Computed values

Within rev-vdW-DF2, the cyclic adsorbate cyclo[C(CHCH)CH(O)CHCHCHCH] on a Ru(10-11) slab is found to have a shortest adsorbate-to-substrate C–Ru bond distance of 2.04 angstrom, a shortest adsorbate-to-substrate O–Ru bond distance of 2.09 angstrom, a maximum C–C bond distance in the adsorbate of 1.53 angstrom and a length of the C–O bond in the adsorbed state of 1.45 angstrom.